Within optPBE-vdW, Ge at the Al position (Ge_Al) (site 2 of 2) in Al2 As1 B4 N5 in No. 146 (1/8 substitution) is found to have a net magnetic moment of the simulation cell (spin only) of 0.999 μB and a largest local magnetic moment (spin contribution) of 0.068 μB.
Cu1 Ni1 O2 in No. 98 was studied in r2SCAN+rVV10, where its mean density of states in a window of roughly ±0.4 eV centred on EF equals 0.506 states/eV per atom and its enthalpy of mixing ΔH_mix from the P42/mmc end members CuO and NiO equals 7.016 meV per atom.